{"formula": "free-standing (100)-cut membrane of rutile-structured TiO2 (P42/mnm) comprising 6 cationic layers", "case": "2×2 cell, with 3 H2O taken up on each face per 54 Å² cell", "xc": "PBEsol on r²SCAN+rVV10 geometries", "remark": "not checked against measurements; these methods wrongly put other TiO2 phases below rutile", "energy relative to the bulk rutile (P42/mnm) phase and free H2O at 0 K [meV per cation]": -37.9}